Simulation summary

* tetragonal VTaC2 (#99): r2SCAN mass density 10.42 g/cm^3, average nearest-neighbour interatomic distance 2.096 Å, cell length a 3.065 Å, lattice constant c 13.02 Å, V-site bond length averaged over the 6 nearest neighbours 2.156 Å